r2SCAN predicts that TiCu$_2$Al (space group P6$_3$/mmc) has an enthalpy of formation of -0.28 eV per atom.
rMS-RPBEl gives Ba5BiPO2 (space group Cm) (remark: doubtful: it includes the strain energy of another functional's geometry) an enthalpy of formation of -1.61 eV per atom.
PBEsol gives AgGaSe$_2$ (space group P4$_2$/m) an enthalpy of formation of -0.31 eV per atom. Measurements on AgGaSe2 (I-42d) find a formation enthalpy of -239.4 kJ/mol, or -0.6203 eV/atom (298 K, EMF).
MACE-MPA-0 (machine-learned potential) predicts that ScPt$_2$Pb (space group Cmcm) has an enthalpy of formation of -0.78 eV per atom.